When Ru_Al at the Σ3 (111)[1-10] STGB in CsCl-type IrAl (solute coverage of one atom per 0.62 nm²) is calculated with RPBE (remark: not checked against measurements), the lowest segregation energy, referenced to a substitutional site in bulk IrAl (negative values favour segregation) is -1.26 eV.